Simulation summary

Task: estimate the r2SCAN meta-GGA result for interstitial F in amorphous InGaZnO4 of low density (4.75 g/cm³) (at a site where it rests at charge -1 as a fluoride ion, with F bonded to Zn at 1.94 Å, Zn at 2.05 Å, Fermi level at the conduction band minimum, against ½F2) (remark: a learned potential made the glass; not checked against measurements; one site in one model).
Answer: formation energy (charge -1) -3.05 eV

Task: estimate the r²SCAN+rVV10 result for anatase TiO2 with 1 Al for Ti and 1 F for O in 8 formula units (lowest arrangement found, stress-free, space group Cm) (remark: not checked against measurements).
Answer: mean bond length of Ti 1.938 Å, shortest bond of Ti 1.811 Å, effective coordination number of Ti 5.8, largest displacement of Ti from its ideal site 0.16 Å, mean bond length of Al 1.883 Å and shortest bond of Al 1.845 Å

Q: What does DLPNO-CCSD(T)/CBS//B3LYP-D4 plus ωB97M-V/SMD solvation give for the aqueous cleavage of the Si-Cl bond of SiCl3-Cl by OH⁻ (3 further explicit waters, etchant at 1 mol/L, associative path) (remark: this method missed its lab check; the change with temperature is unreliable)?
A: The log10 of the Eyring rate per bond in s⁻¹ (80 °C, 1 mol/L of etchant) is 3.1.

Task: estimate the B2GP-PLYP-D3(BJ)//ωB97X-D3(BJ) result for the gas-phase ion-pair formation e⁻ + Ir(MeCp)(cod) → Ir(MeCp)⁻ + cod⁺ + e⁻ (cod: 1,5-cyclooctadiene) (remark: not checked against measurements).
Answer: thermochemical threshold energy at 0 K 13.12 eV